DFT results

## KCaP (space group P4/nmm)
hybrid DFT (HSE06) results
computed least direct gap: 2.68 eV
computed band gap with spin-orbit coupling: 2.47 eV

## Li<sub>3</sub>P<sub>7</sub> (space group P2<sub>1</sub>2<sub>1</sub>2<sub>1</sub>)
hybrid DFT (HSE06) results
computed least direct gap: 2.66 eV
computed band gap with spin-orbit coupling: 2.53 eV

## Bi(CO<sub>3</sub>)F (space group P-62m)
hybrid DFT (HSE06) results
computed least direct gap: 4.89 eV
computed band gap with spin-orbit coupling: 4.06 eV
computed least direct gap with spin-orbit coupling: 4.06 eV

## Ba<sub>3</sub>AgBiO<sub>6</sub> (space group R-3c)
GW (G₀W₀@r2SCAN) results
computed least direct gap: 3.35 eV
quasiparticle weight at valence top: 0.75
quasiparticle weight at conduction bottom: 0.80
computed band gap with spin-orbit coupling: 3.01 eV
computed least direct gap with spin-orbit coupling: 3.31 eV